Cs2TlBiCl6 (Fm-3m) / revM06 / atomic volume 37.4 Å3/atom
NaFeSb2O6 (R3), on the lattice of NaFeBi2O6 / PBEsol+DMFT / largest long-lived d-shell local moment in the paramagnetic state 4.746 Bohr magnetons / largest instantaneous d-shell magnetic moment 4.770 Bohr magnetons
orthorhombic Co3Se2 (Cmcm) / PBEsol / net spin moment 0.16 Bohr magnetons per atom
ScMnGa (P4/nmm) / r2SCAN / calculated band-gap energy 0.00 eV
cubic MnAl (Pm-3m) / PBEsol / net spin moment 0.94 Bohr magnetons per atom
orthorhombic CsRbCd2SbAs (Amm2) / PET-OMAD-S (machine-learned potential) / GH 11.72 GPa / isotropic Young's modulus in the Voigt–Reuss–Hill (VRH) scheme 29.32 GPa / highest Γ-point phonon frequency of the simulation cell 155.0 cm⁻¹ / relative energy vs. Imm2 ordering -2.748 meV/atom / polycrystalline Poisson's ratio ν (Hill average) 0.251 / polycrystalline longitudinal sound velocity 2.525 km s⁻¹
tetragonal ordered Hf0.5Zr0.5O2 (P-4m2), -1.2% isotropic strain within the (001) plane / PET-OMat-S (machine-learned potential) / ΔE vs. the undeformed cell 5.753 meV/atom / average in-plane stress (σxx + σyy)/2 (tensile > 0) -6.831 GPa
ScMgAg2Au3 (C2) / HSE06 / calculated band-gap energy 0.00 eV
Nb2Co3Cu (R-3m), -1% biaxial strain in the (10-10) plane / r2SCAN / density of states N(E) averaged over approximately EF ± 0.2 eV 1.202 states/eV per atom / ΔE vs. the undeformed cell 3.520 meV/atom / average in-plane stress (σxx + σyy)/2 (tensile > 0) -4.542 GPa
tetragonal Mn8Cr (I4/mmm), cell parameters taken from V8Cr / PBEsol (remark: doubtful) / average distance from each atom to its closest neighbor 2.516 Å / average Mn-site bond length (first coordination sphere) 2.656 Å
ψ-Au3In2, +1.6% isotropic strain within the (10-10) plane / r2SCAN+SOC / density of states N(E) averaged over approximately EF ± 0.2 eV 0.270 states/eV per atom
rhombohedral Mg4Co2NiZn (R-3m) / PBEsol / net spin moment 0.04 Bohr magnetons per atom
tetragonal TaCo3Si5 (I-4m2) / PBEsol / density of states N(E) averaged over approximately EF ± 0.2 eV 0.305 states/eV per atom / GH 87.89 GPa / isotropic Young's modulus in the Voigt–Reuss–Hill (VRH) scheme 229.5 GPa / elastic constant C11 326.2 GPa / elastic constant C12 117.5 GPa / elastic constant C13 147.8 GPa
MgLu2B6 (P63/mmc) / rev-vdW-DF2 (remark: doubtful: it includes the strain energy of another functional's geometry) / total energy with respect to the P6/mmm configuration with 67% unlike-atom pairs 21.00 meV/atom
monoclinic C2H8N4O3 (P21/c) / HSE06+D3(BJ) / calculated minimum direct band gap 7.089 eV
triclinic C20H12N4NiS8 (P-1), P = 3 GPa / rVV10 / net spin moment 0.01 Bohr magnetons per atom
orthorhombic Hf4Ru3Co (Pmmm) / PET-OMat-S (machine-learned potential) / E_f -0.68 eV per atom
orthorhombic In4AlP3Sb2 (Imm2) / HSE06 / calculated minimum direct band gap 0.698 eV
tetragonal ZrTiNi2Si2 (P-4m2) / DD-RSH-CAM / calculated band-gap energy 0.59 eV
monoclinic Sr2HfZrSb4 (P2/m) / HSE06 (remark: doubtful: it includes the strain energy of another functional's geometry) / E_f -0.92 eV per atom
tetragonal Mo5Ge3 (I4/mcm), applied [100]–[001] shear of +2.25% / HISS / calculated band-gap energy 0.00 eV [experiment: unstrained Mo5Ge3 (I4/mcm): band gap = 0 eV (metallic, no gap)]
tetragonal TiCo5Pt4 (P4/mmm) / r2SCAN / calculated band-gap energy 0.00 eV
rhombohedral CaTl2MoWO8 (R3m) / BLYP / calculated band-gap energy 3.57 eV
rhombohedral LiAlS2 (R3m) / PET-MAD-S 1.6 (machine-learned potential) / elastic constant C44 4.26 GPa / polycrystalline Poisson's ratio ν (Hill average) 0.353
CdHfN2 (P3m1) / SCAN+rVV10 / calculated band-gap energy 1.42 eV
tetragonal MnCoCu2Te4 (P-42m) / PET-OMat-S (machine-learned potential) / elastic Debye temperature θD 166.0 K
tetragonal Ca2MgHgP4 (I-4m2) / HSE06 (remark: doubtful: it includes the strain energy of another functional's geometry) / E_f -0.55 eV per atom
MnRh2SO8 (P2/m) / PBEsol (remark: doubtful) / E_f -1.00 eV per atom
tetragonal AuIn3P2Te2 (P-4m2) / LDA (remark: without LO-TO splitting) / highest optical phonon frequency at Γ 308 cm⁻¹
rhombohedral In2Ga3As3Sb2 (R3m), uniaxial [0001] strain of -0.75% / PET-OMat-S+D3(BJ) (machine-learned potential) / ΔE vs. the undeformed cell 0.386 meV/atom / uniaxial stress (+ tensile, − compressive) -0.621 GPa
tetragonal ordered In0.75Ga0.25Sb (P4/mmm) / r2SCAN / E_f -0.01 eV per atom
rhombohedral W3Ru2 (R-3m) / LAK (remark: doubtful: it includes the strain energy of another functional's geometry) / E_f 0.31 eV per atom